Calculated properties

## amorphous In-Ga-Zn oxide (In:Ga:Zn = 1:3:2), 12 O atoms (those within 4 Å of the defect) at an O vacancy (charge +2; the missing O was bonded to 2 In, 1 Ga and 1 Zn; nearest metals Ga at 2.1 Å, In at 2.3 Å, Zn at 2.5 Å, In at 2.7 Å and Ga at 3.6 Å)
r²SCAN results
remark: not checked against measurements; a learned potential made the glass; includes a lasting rearrangement of the glass; without the cell's charged background, about 0.2 eV higher per unit of positive charge
average defect-induced change in the initial-state O 1s binding energy of the same atoms: 0.18 eV

## amorphous InGaZnO4 (cooled at 3 K/ps), 12 O atoms (those within 4 Å of the defect) at an O vacancy holding one H (charge +1; as H on metal; the missing O was bonded to 3 In and 1 Zn; nearest metals In at 2.1 Å, In at 2.1 Å, In at 2.5 Å, Zn at 2.7 Å and Ga at 3.1 Å)
r²SCAN results
remark: not checked against measurements; a learned potential made the glass; without the cell's charged background, about 0.2 eV higher per unit of positive charge
average defect-induced change in the initial-state O 1s binding energy of the same atoms: 0.18 eV

## a-HfO$_2$/a-InGaZn$_4$O$_7$ stack, model's 2 O atoms bonded to two Ga and one Zn in the amorphous InGaZn4O7 in a stack
PBEsol on HSE06 geometries results
remark: atoms' shifts narrowly missed their lab check; one small model of the interface
average initial-state oxygen 1s core-level binding energy shift with respect to the mean line position within the amorphous InGaZn$_4$O$_7$: 0.02 eV
lowest initial-state shift ΔE$_B$ of the O 1s level relative to its mean in the interior of the amorphous InGaZn$_4$O$_7$: 0.00 eV
maximum initial-state O 1s core-level shift relative to the mean line inside the amorphous InGaZn$_4$O$_7$: 0.04 eV

## HfO2/SiO2 on Si(001) (model 2), model's 23 O atoms bonded to two Si in the amorphous SiO2 on the channel's upper face in a stack
PBEsol on HSE06 geometries results
remark: atoms' shifts narrowly missed their lab check; one small model of the interface
mean O 1s binding energy shift in the initial-state approximation with respect to the average line position within the amorphous SiO$_2$ on top of the channel: -0.04 eV
minimum initial-state O 1s core-level shift relative to the mean binding energy inside the amorphous SiO$_2$ on the top surface of the channel: -0.39 eV
maximum initial-state contribution to the O 1s chemical shift with respect to the interior average of the amorphous SiO$_2$ on the channel's upper surface: 0.30 eV

## amorphous indium gallium zinc oxide with an atomic ratio of In:Ga:Zn = 1:1:4, 11 O atoms (those within 4 Å of the defect) at interstitial H (charge -1; as H on metal; nearest metals Zn at 1.7 Å, In at 2.0 Å, Zn at 2.4 Å, Zn at 3.1 Å and Ga at 3.3 Å)
r²SCAN results
remark: not checked against measurements; a learned potential made the glass; usually not the lowest form at this charge; without the cell's charged background, about 0.2 eV higher per unit of positive charge
average defect-induced change in the initial-state O 1s binding energy of the same atoms: 0.00 eV

## amorphous Ga-Zn oxide (Ga:Zn = 5:1), 12 O atoms (those within 4 Å of the defect) at an O vacancy (charge +2; the missing O was bonded to 3 Ga and 1 Zn; nearest metals Ga at 2.1 Å, Ga at 2.3 Å, Ga at 2.8 Å, Zn at 2.9 Å and Ga at 3.1 Å)
r²SCAN results
remark: not checked against measurements; a learned potential made the glass; includes a lasting rearrangement of the glass; without the cell's charged background, about 0.2 eV higher per unit of positive charge
average defect-induced change in the initial-state O 1s binding energy of the same atoms: 0.34 eV

## Al$_2$O$_3$/In$_{0.5}$Ga$_{0.5}$As(001) stack (As-terminated substrate), model's 6 O atoms bonded to two Al in the amorphous Al2O3 in a stack
PBEsol on HSE06 geometries results
remark: atoms' shifts narrowly missed their lab check; one small model of the interface; the alloy is an ordered stand-in
average initial-state oxygen 1s core-level binding energy shift with respect to the mean line position within the amorphous Al$_2$O$_3$: -1.07 eV
lowest initial-state shift ΔE$_B$ of the O 1s level relative to its mean in the interior of the amorphous Al$_2$O$_3$: -1.22 eV
maximum initial-state O 1s core-level shift relative to the mean line inside the amorphous Al$_2$O$_3$: -0.88 eV

## amorphous Ga$_2$O$_3$, 15 non-hydroxyl O atoms (those within 4 Å of the defect) at interstitial H (charge -1; as a hydroxyl; nearest metals Ga at 2.4 Å, Ga at 2.4 Å, Ga at 2.5 Å, Ga at 2.8 Å and Ga at 3.2 Å)
r²SCAN results
remark: not checked against measurements; a learned potential made the glass; metals trap two of the electrons, and in HSE06 such forms are almost never as stable as charge +1; includes a lasting rearrangement of the glass; without the cell's charged background, about 0.2 eV higher per unit of positive charge
average defect-induced change in the initial-state O 1s binding energy of the same atoms: -0.05 eV